formula; system; functional; remark; absolute IR intensity A per cell (E ∥ surface, both directions summed) [km/mol]
(2×1) reconstruction of clean Si(001); band of the Ge-H stretch of GeH bonded to three Si (one mode per cell) at the reacting site after the step SiH4(g) → SiH3* + H* (at neighbouring atoms of two dimers in one row (bare Ge and bare Ge)), 2.4 nm² surface cell; DFT (PBEsol); "not checked against measurements; the product may have lower forms; rough, from few k-points"; 57